First-principles data

## Fe₄SiO₉PF [I-4m2]
a study of an altermagnet's splitting in HSE06 (with r2SCAN+U's k-mesh correction) results
remark: from a coarse k-mesh
mean altermagnetic splitting in HSE06: 0.214 eV

## FeMgOF₃ [Cc]
a study of an altermagnet's splitting in HSE06 (with r2SCAN+U's k-mesh correction) results
remark: from a coarse k-mesh
mean altermagnetic splitting in HSE06: 0.082 eV

## Co2Ge3Se4S4 [I-4]
a study of an altermagnet's splitting in HSE06 (with r2SCAN's k-mesh correction) results
mean altermagnetic splitting in HSE06: 0.112 eV

## manganite (manganese(III) oxyhydroxide)
a test of r2SCAN+U's magnetic order (no splitting calculated) results
mean altermagnetic splitting in HSE06: 0.000 eV